Task: estimate the MACE-MPA-0 (machine-learned potential) result for Zr<sub>6</sub>NO<sub>2</sub> (Pnnm).
Answer: lowest optical phonon at the zone centre (negative if imaginary) 76.23 cm⁻¹

Q: What does PET-OMAD-S (machine-learned potential) give for tantalum niobium arsenide (TaNb<sub>2</sub>As) (I-4)?
A: The lowest optical phonon at the zone centre (negative if imaginary) is 42.38 cm⁻¹.

Task: estimate the PET-MAD-S 1.6 (machine-learned potential) result for yttrium gallium arsenide (Y<sub>6</sub>GaAs<sub>2</sub>) (P-62m).
Answer: lowest optical phonon at the zone centre (negative if imaginary) 62.62 cm⁻¹

Q: What does DFT (PBEsol) give for MgCdZn3Te5 (R3m)?
A: The lowest optical phonon at the zone centre (negative if imaginary) is 22.58 cm⁻¹.

Task: estimate the SevenNet-l3i5 (machine-learned potential) result for Pt2Ni2Cu5Al (C2).
Answer: lowest optical phonon at the zone centre (negative if imaginary) 67.21 cm⁻¹

Task: estimate the MACE-MPA-0 (machine-learned potential) result for intermetallic Ti<sub>5</sub>NiGa<sub>4</sub> (P4/mmm).
Answer: lowest optical phonon at the zone centre (negative if imaginary) 61.30 cm⁻¹

Task: estimate the DFT (PBEsol) result for Fr2Ni3S4 (Fmmm).
Answer: lowest optical phonon at the zone centre (negative if imaginary) 45.07 cm⁻¹

Task: estimate the DFT (PBEsol) result for cobalt platinum telluride (Co<sub>2</sub>PtTe<sub>6</sub>) (P-31m).
Answer: lowest optical phonon at the zone centre (negative if imaginary) 82.55 cm⁻¹

Q: What does PET-OMat-S (machine-learned potential) give for intermetallic YAu<sub>4</sub>Sn (P4/mmm)?
A: The lowest optical phonon at the zone centre (negative if imaginary) is 39.53 cm⁻¹.

Q: What does PET-OMAD-S (machine-learned potential) give for ordered Ge<sub>2.5</sub>Si<sub>1.5</sub>C (Imm2)?
A: The lowest optical phonon at the zone centre (negative if imaginary) is 54.84 cm⁻¹.

Q: What does DFT (PBEsol) give for Sn<sub>3</sub>As<sub>2</sub>S<sub>6</sub> (P-3)?
A: The lowest optical phonon at the zone centre (negative if imaginary) is 39.26 cm⁻¹.

Task: estimate the DFT (PBEsol) result for zirconium gold arsenide (Zr<sub>4</sub>AuAs) (P4/mcc).
Answer: lowest optical phonon at the zone centre (negative if imaginary) 74.34 cm⁻¹

Task: estimate the DFT (PBEsol) result for intermetallic Ta<sub>2</sub>Mn (I4/mmm).
Answer: lowest optical phonon at the zone centre (negative if imaginary) 151.5 cm⁻¹

Task: estimate the PET-MAD-S 1.6 (machine-learned potential) result for francium rubidium antimonide (Fr<sub>2</sub>RbSb) (P6<sub>3</sub>/mmc).
Answer: lowest optical phonon at the zone centre (negative if imaginary) 23.07 cm⁻¹

Task: estimate the DFT (PBEsol) result for intermetallic Ca<sub>6</sub>PdBi<sub>2</sub> (P-62m).
Answer: lowest optical phonon at the zone centre (negative if imaginary) 52.81 cm⁻¹

Task: estimate the DFT (PBEsol) result for IrRhNi2Al4 (R-3m).
Answer: lowest optical phonon at the zone centre (negative if imaginary) 94.74 cm⁻¹

Q: What does PET-OMAD-S (machine-learned potential) give for intermetallic LaPdGaAl (R3m)?
A: The lowest optical phonon at the zone centre (negative if imaginary) is 80.97 cm⁻¹.

Q: What does PET-MAD-S 1.6 (machine-learned potential) give for lanthanum yttrium bismuth telluride (LaYBiTe) (R3m)?
A: The lowest optical phonon at the zone centre (negative if imaginary) is 89.14 cm⁻¹.

Task: estimate the PET-OMAD-S (machine-learned potential) result for tantalum niobium phosphide (Ta<sub>2</sub>NbP) (Cmcm).
Answer: lowest optical phonon at the zone centre (negative if imaginary) 100.5 cm⁻¹

Q: What does PET-OMat-S (machine-learned potential) give for CoPSe (cobalt phosphoselenide) (P2<sub>1</sub>/c)?
A: The lowest optical phonon at the zone centre (negative if imaginary) is 127.0 cm⁻¹.

Task: estimate the MACE-MPA-0 (machine-learned potential) result for intermetallic Zr<sub>4</sub>CoAg (P4/mcc).
Answer: lowest optical phonon at the zone centre (negative if imaginary) 65.68 cm⁻¹

Q: What does N12 give for intermetallic ScHfCu (P4/nmm)?
A: The lowest optical phonon at the zone centre (negative if imaginary) is 78.81 cm⁻¹.

Task: estimate the PET-OMat-S (machine-learned potential) result for intermetallic Ti<sub>5</sub>VRh<sub>6</sub> (Immm).
Answer: lowest optical phonon at the zone centre (negative if imaginary) 89.81 cm⁻¹

Task: estimate the MACE-MPA-0 (machine-learned potential) result for La2Ru2Ga2C (C2/m).
Answer: lowest optical phonon at the zone centre (negative if imaginary) 72.99 cm⁻¹